| Compound | Symmetry | System | Method | Remark | Conduction band minimum below the vacuum level [eV] |
|---|---|---|---|---|---|
| tetragonal ordered In0.2Al0.8Sb (100) surface | No. 82 | 4.9 Å film | PBEsol | - | 4.45 |
| Rb4Au2O | C2/m | (010) surface, 6.5 Å film | vdW-DF-cx | - | 1.29 |
| orthorhombic CuAgCs2O4 (010) surface | No. 38 | 10.4 Å film | HISS | - | 1.91 |
| monoclinic InHBr (110) surface | No. 12 | 12.7 Å film | PBEsol | doubtful: the cells may differ in a second way, such as a distortion that only some of them made, so their differences needn't come from the stated change | 3.21 |